Simulation summary

Calculations on C₄H₁₂F₆N₂Si (#15) with r2SCAN+rVV10 shifted to the HSE06 gap yield a n∞ of 1.45, an electronic contribution to the dielectric constant of 2.11, a refractive index at 589 nm of 1.46, a birefringence in the long-wavelength limit of 0.007, a birefringence value (Δn) at λ = 589 nm of 0.007 and a Vd of 110.
Calculations on C₂₃H₃₂O₆ (#1) with r2SCAN+rVV10 shifted to the HSE06 gap yield a n∞ of 1.66, an electronic contribution to the dielectric constant of 2.75, a refractive index at 589 nm of 1.68, a birefringence in the long-wavelength limit of 0.195, a birefringence value (Δn) at λ = 589 nm of 0.221 and a Vd of 40.
With r2SCAN+rVV10 shifted to the HSE06 gap, we obtain for C₁₅H₁₇NO₂ (#2) a n∞ of 1.77, an electronic contribution to the dielectric constant of 3.13, a refractive index at 589 nm of 1.82, a birefringence in the long-wavelength limit of 0.243, a birefringence value (Δn) at λ = 589 nm of 0.284 and a Vd of 21.
Calculations on Ni₂O₆SbY (#146) with r2SCAN+U shifted to the HSE06 gap yield a n∞ of 1.99, an electronic contribution to the dielectric constant of 3.96, a refractive index at 589 nm of 2.03, a birefringence in the long-wavelength limit of 0.025, a birefringence value (Δn) at λ = 589 nm of 0.026 and a Vd of 34.
With r2SCAN shifted to the HSE06 gap, we obtain for MgO₄PRb (#33) a n∞ of 1.52, an electronic contribution to the dielectric constant of 2.30, a refractive index at 589 nm of 1.53, a birefringence in the long-wavelength limit of 0.003, a birefringence value (Δn) at λ = 589 nm of 0.003 and a Vd of 78.
Calculations on Se₄SnY₂ (#63) with r2SCAN+rVV10 shifted to the HSE06 gap yield a n∞ of 2.87, an electronic contribution to the dielectric constant of 8.23, a refractive index at 589 nm of 3.31, a birefringence in the long-wavelength limit of 0.190, a birefringence value (Δn) at λ = 589 nm of 0.183 and an optical absorption edge at 1 μm⁻¹ (direct transitions only) of 2.10 eV.
Calculations on Br₆LiRhTl₂ (#164) with r2SCAN+rVV10 shifted to the HSE06 gap yield a n∞ of 2.19, an electronic contribution to the dielectric constant of 4.78, a refractive index at 589 nm of 2.30, a birefringence in the long-wavelength limit of 0.055, a birefringence value (Δn) at λ = 589 nm of 0.070 and an optical absorption edge at 1 μm⁻¹ (direct transitions only) of 2.85 eV.
Calculations on As₂O₈Pd₃ (#2) with r2SCAN shifted to the HSE06 gap yield a n∞ of 2.09, an electronic contribution to the dielectric constant of 4.38, a refractive index at 589 nm of 2.21, a birefringence in the long-wavelength limit of 0.310, a birefringence value (Δn) at λ = 589 nm of 0.386 and an optical absorption edge at 1 μm⁻¹ (direct transitions only) of 2.61 eV.